1. Fe₈Al (R3̄, no. 148), (213̄1) surface: r2SCAN surface energy γ 2.50 J/m2
2. FeGa (Pnma, no. 62), (100) surface: r2SCAN surface energy γ 1.16 J/m2